HSE predicts that orthorhombic Er4PSb3 (Cmmm, orthorhombic) has a net spin moment of 1.50 μB per atom.
AM05 predicts that rhombohedral Ti6CN5 (R32, rhombohedral) has a net spin moment of 0.11 μB per atom.